When gallium orthoniobate (GaNbO4) [P2/c] is calculated with HSE, the calculated band gap is 4.7 eV.

When IrNi5 [P-62m] is calculated with PBEsol+DMFT, the calculated band gap is 0.0 eV.

When post-perovskite magnesium metasilicate (-3% biaxial strain parallel to (001)) is calculated with DD-r²SCANH, the calculated band gap is 9.6 eV. Experiment gives unstrained MgSiO3 (enstatite, Pbca) a band gap of 8.8 eV (300 K, normal-incidence specular reflectance).

We ran GGA-PBEsol on CaLaMg [I4mm] and found that its calculated band gap is 0.0 eV.